DFT results

intermetallic Ti$_2$WAl$_2$ in P4/mbm
functional: PET-MAD-S 1.6 (machine-learned potential)
lowest optical phonon frequency at Γ (imaginary shown as negative): 63.42 cm^-1